In experiments on ZrW2 (Fd-3m), a = 7.63 Å (C15). Within r2SCAN, ZrW2 [Fd-3m] is found to have a length of lattice vector a of 7.630 Å.